Computed values

At the r²SCAN level, an O atom (bonded to 2 In, 1 Ga and 1 Zn; 3.60 Å from the defect) at an O vacancy (charge +2; the missing O was bonded to 3 In; nearest metals In at 2.3 Å, In at 2.5 Å, In at 3.0 Å, In at 3.2 Å and In at 3.3 Å) in a-InGaZnO (In:Ga:Zn = 5:1:6) (remark: such values missed their lab check; a learned potential made the glass; includes a lasting rearrangement of the glass) shows a nuclear quadrupole coupling constant C_Q of ¹⁷O of 1.66 MHz and an EFG tensor asymmetry of 0.29.
According to RPBE, a regular Hf-O bond near the interface of monoclinic HfO2(001) on amorphous SiO2 (0.3 Å into the monoclinic HfO2 from interface 1, total charge 0, reaction: Hf-O + H2 → Hf-H + H-O) (remark: one path at one site in one model; not checked against measurements) has an energy of the reaction-path starting point relative to the neutral site and H2 at infinite separation of 0.38 eV, a saddle-point energy relative to the neutral site and H2 at infinite separation of 2.06 eV and a ΔE_FS vs. neutral site + H2(g) of 1.45 eV.
At the ωB97M-V/C-PCM//B3LYP-D4 level, the oxidation of SiH3–GeH3 (SiGe model cluster) at the Si–Ge bond by CH3COOOH(aq) (3 additional explicit water molecules, 1 M etchant, single-step oxidation) (remark: this method missed its lab check; the change with temperature is unreliable; ωB97M-V's barriers for Ge and SiGe are far above those from measured etch rates) shows a log₁₀(k_TST/s⁻¹) per bond (80 °C, [etchant] = 1 M) of -7.7.
At the PBEsol + dilute-defect thermodynamics level, a ruthenium-on-silicon antisite defect in ruthenium monosilicide (Pm-3m) (remark: not checked against measurements) shows an effective formation energy at 300 °C in the stoichiometric crystal of 4.19 eV, an effective formation energy at 300 °C with 0.2 at.% excess Ru of 2.51 eV and an effective formation energy at 300 °C with 0.2 at.% excess Si of 5.88 eV.
At the r²SCAN+rVV10 on rescaled r²SCAN geometries level, carbon in an interstitial position in purple plague (Fm-3m) (most favorable position, C surrounded by 4 Al and 1 Au atoms, supplied by CH4 decomposition with H2 evolution) (remark: not checked against measurements) shows an energy of solution ΔE_sol (ZPE not included) of 4.43 eV and a ΔE_sol (with r2SCAN ZPE correction) of 3.86 eV.
At the DD-PBE0 level, N on O's site in amorphous In-Ga-Zn oxide (In:Ga:Zn = 10:1:1) (at an O site originally bonded to In at 2.09 Å, In at 2.15 Å, In at 2.26 Å, In at 2.42 Å, Fermi level at the conduction band minimum, against ½N2 and ½O2) (remark: a learned potential made the glass; not checked against measurements, and a related check on crystals missed; one site in one model; includes a lasting rearrangement of the glass) shows a formation energy at charge +1 of 5.11 eV.
According to LAK on r²SCAN geometries, an O atom (neighbours Ga at 1.81 Å (which has 3 O), Ga at 1.83 Å (4 O), Zn at 2.24 Å (5 O); 3.34 Å from the defect) at an O vacancy holding one H (charge 0; as H on metal; the missing O was bonded to 1 In and 2 Zn; nearest metals Zn at 1.9 Å, In at 2.4 Å, Zn at 2.9 Å, Ga at 3.1 Å and Ga at 3.4 Å) in amorphous InGaZnO4 of low density (5.24 g/cm³) (remark: not checked against measurements; a learned potential made the glass; the structure isn't a minimum in HSE06; this form is never the stable one in HSE06) has an isotropic hyperfine interaction constant of the ¹⁷O nucleus of -36.7 MHz, a smallest-magnitude principal value of the ¹⁷O hyperfine tensor of -19.3 MHz, a ¹⁷O hyperfine tensor eigenvalue of second-largest magnitude of -20.0 MHz and a ¹⁷O hyperfine tensor eigenvalue of greatest magnitude of -70.8 MHz.
According to r²SCAN+rVV10, a surface Ru atom (bonded to 6 Al and 4 Ru, and to 2 C of the adsorbate; 0.2 Å above the adsorbate-free surface's top heavy atom; one of 2 alike) beside intact adsorbed hexafluorobutadiene on bare, unpassivated (110) RuAl (surface concentration Γ = 1.00 nm⁻²) (remark: at best metastable, as a reacted form is lower) has a smallest bonded Ru–Al distance of 2.58 Å, a longest Ru–Al bond of 2.74 Å, a shortest Ru-Ru bond distance of 2.96 Å, a length of the longest ruthenium–ruthenium bond of 3.12 Å, a length of the shortest ruthenium–carbon bond to the adsorbate of 2.08 Å and a largest Ru(surface)–C(adsorbate) bond distance of 2.15 Å.
At the r²SCAN+rVV10 level, a free-standing (-101) film of 8 cation layers cut from monoclinic (P21/c) HfO2 (with 1 × (O replaced by NH) on each face per 35 Å² cell) (remark: the same calculation in HSE06 missed its lab check; sensitive to the arrangement of H; the k-mesh can miss a band edge) shows an average bulk-referenced IP of the two surfaces of 6.41 eV.
According to r²SCAN+rVV10, the reaction N-H* + RuCpEt(CO)2 → N-RuEt(CO)2* + CpH (RuCpEt(CO)2 = dicarbonyl(cyclopentadienyl)(ethyl)ruthenium) at a full inhibitor layer of acetylacetone (enol) (bound by Hacac + NH2* → C5H7O2* + NH3; 3.4 per nm²), less one molecule per cell, on amorphous Si3N4 with 4.3 NH2 and 4.3 NH per nm² (1.16 nm² cell) (remark: an unconfirmed saddle; one patch of a glass that a learned potential made; the slab has a lower form) has a Bader atomic charge of the N atom taking part in the reaction, at the transition state of -1.58 e, a Bader atomic charge of the H atom taking part in the reaction, at the transition state of 0.33 e, a Bader atomic charge of the Ru atom taking part in the reaction, at the transition state of 1.03 e and a Bader atomic charge of the C atom taking part in the reaction, at the transition state of -0.17 e.
At the r²SCAN (VASP) level, Al substituting for C at an intrinsic stacking fault (ISF) on (111) in silicon carbide (F-43m) (charge state -1, relative to its bulk site on the lower-energy side of the polar fault) (remark: not checked against measurements; uncertain by about 0.01 eV from the potential step across the fault) shows an E_site (hexagonal stacking, 0.3 Å from the fault midplane toward the anion face) of 0.128 eV, a site energy at 2.2 Å from the fault center toward the cation face (hexagonal stacking) of 0.292 eV, a site energy at 2.8 Å from the fault center toward the anion face (cubic stacking) of 0.000 eV, a site energy ΔE in a cubic stacking environment, 4.7 Å from the centre of the planar defect towards the cation-terminated face of 0.316 eV and a site energy ΔE in a cubic stacking environment, 12.3 Å from the centre of the planar defect towards the cation-terminated face of 0.245 eV.
According to GGA-PBEsol, an ordered alloy with indium at a site fraction x = 1/2 on the gallium sublattice of gallium nitride (P63mc) (wurtzite, charge-neutral GaInN2 supercell, space group P3m1, In occupying entire (0001) planes, uniaxial tension along [0001], other stress components relaxed) has a true tensile stress at 1% strain of 2.61 GPa, a true tensile stress at 2.5% strain of 6.57 GPa, a true tensile stress at 5% strain of 13.0 GPa, a true tensile stress at 7.5% strain of 19.0 GPa, a true tensile stress at 10% strain of 24.1 GPa and a true tensile stress at 12.5% strain of 27.8 GPa.
According to HSE06 on r²SCAN+rVV10 geometries, HfO2:Ba (Pca2₁, 3.12% cation-site substitution, 1.56% of O sites vacant for charge balance) (on a (111) polar-phase template at +2% epitaxial strain, in its own energetically favored orientation, one Hf31BaO63 quasirandom configuration) (remark: not checked against measurements) has a shift of the highest occupied level from its position in the polar Pca2_1 film, using anion alignment of 0.00 eV and an E_CBM − E_CBM(polar Pca21 film), aligned at the anions of 0.00 eV.
At the r²SCAN level, an O vacancy occupied by two H in amorphous In-Zn oxide with In:Zn = 1:2 (site-averaged, E_F at the CBM, relative to ½O2 and ½H2) (remark: a learned potential made the glass; not checked against measurements) shows a formation energy at charge +2 of 1.74 eV and a formation energy at charge 0 of 3.58 eV.
According to HSE06 ΔSCF, a Si atom (bonded to 2 O at 1.62 to 1.64 Å, 1 N at 1.72 Å and 1 Si at 2.32 Å; 0.9 Å into the amorphous Si4O5N2 from the interface) in a stack of Si4O5N2-on-silicon system with (001) substrate orientation (remark: atoms' shifts narrowly missed their lab check; one small model of the interface; the frozen core made Si's shifts 12% too large in test molecules; includes this model's interface dipole) has a core-level shift (CLS) of Si 2p from its mean binding energy at interior sites of the silicon layer of 1.91 eV.
At the PBEsol ΔSCF on r²SCAN+rVV10 geometries level, a Cl atom (bonded to Zn of the surface) of reacted SiMe3Cl (split into C3H9Si (on O) and Cl (on Zn)) on hydroxylated wurtzite ZnO(0001), with 5.6 bridging OH per nm² (coverage 0.92 per nm²) (remark: its lab check passed, but had no case like this; the slab has an unscreened polarization field; the slab's own field lowers the top's lines by roughly 0.2 eV against the substrate's; other products may be lower) shows a Cl 2p3/2 binding energy (referenced to the vacuum level of the adsorbate-free surface, calibrated to one measured line) of 201.63 eV.
According to LAK + defect scattering theory, off-center substitutional Cl at the W site in tungsten disilicide (I4/mmm) (remark: not checked against measurements; only the initial slope, as a whole at.% may add far less) has an orientationally averaged specific residual resistivity (dilute limit) of 91.9 μΩ cm per at.%.
At the DFT-LDA level, yttrium-doped wurtzite GaN (33.3% of cation sites) ((0001) epitaxial film, -2% biaxial strain, alloy modeled by one Ga32Y16N48 SQS) (remark: not checked against measurements) shows a unit-cell dimension a of 3.300 Å and a lattice constant c of 5.364 Å.
At the r²SCAN + Boltzmann transport with a constant mean free path level, LaAg2Si2 (I4/mmm) (r2SCAN structure) (remark: not checked against measurements) shows a relative resistivity change in a transverse magnetic field (orbital effect, averaged over three axes, B times mean free path of 100 T nm) of 0.75 %, a relative resistivity change in a transverse magnetic field (orbital effect, averaged over three axes, B times mean free path of 1000 T nm) of 20 %, a longitudinal orbital MR (three-axis average, field × mean free path = 100 T nm) of 0.52 % and a longitudinal orbital MR (three-axis average, field × mean free path = 1000 T nm) of 16 %.
According to scalar-relativistic LDA, a pair of neutral I and Ba atoms in vacuum (lowest-lying state found, central collision (b = 0), energy in the centre-of-mass frame) (remark: not checked against measurements) has a distance of closest approach at 1000 eV of 0.749 Å and a distance of closest approach at 3000 eV of 0.537 Å.
At the r²SCAN level, O_i defect in amorphous In-Ga-Zn oxide, cation ratio In:Ga:Zn = 2:1:3 (at a site where it rests at charge 0 as a peroxide ion, with O bonded to Zn at 2.14 Å, In at 2.27 Å, In at 2.34 Å, and O bonded to Zn at 2.06 Å, Zn at 2.07 Å, Ga at 2.23 Å, Fermi level at the conduction band minimum, against ½O2) (remark: a learned potential made the glass; not checked against measurements, and a related check on crystals missed; a single hole may be bound too weakly; one site in one model) shows a formation energy at charge -1 of 0.19 eV.
At the rev-vdW-DF2 level, c-CH(O)CH2CHCHCHCH2CH2CH/Cu(111) (remark: this method missed its lab check) shows a formation energy taking H2O(g), CH4(g) and H2(g) as reference states of 8.89 eV.
According to ωB97M-V/C-PCM//B3LYP-D4, water-induced Y–O bond scission in aqueous Y(OH)F(H2O)-OY(OH)2(H2O) (a molecular model of Y2O3) (extra explicit H2O: 3, medium: pure water, reaction: hydrolysis) (remark: this method missed its lab check; the change with temperature is unreliable; the metal has fewer neighbors than in many solids, so may react far more easily than its film; the metal may hold too few waters; ωB97M-V's barriers on metals are below measured ones; forms with a further bridge, which can be much lower, were left out) has a log10 of the Eyring rate constant per bond (s⁻¹) in pure water at 80 °C of 2.7 and a log10 of the Eyring rate constant per bond (s⁻¹) in pure water at 160 °C of 4.3.
At the HSE06 on r²SCAN geometries level, the (111) coherent twin boundary in gallium phosphide (F-43m) (rotation-type twin, compressed by 3% perpendicular to the fault plane, constant-stress enthalpy including the work term, boundary-to-boundary separation 34 Å) (remark: not checked against measurements; a shift away from the gap comes only from the repetition) shows a theoretical band-gap shrinkage of -0.005 eV, a valence-band offset relative to the perfect crystal (positive when the edge is higher) of -0.007 eV and a conduction band offset relative to the perfect crystal (positive upward) of -0.002 eV.